Within MACE-MPA-0 (machine-learned potential), Al2SiGeP2 [Cm] is found to have an alloy formation enthalpy from the R3m parent compounds AlSiP and AlGeP of 9.049 meV per atom.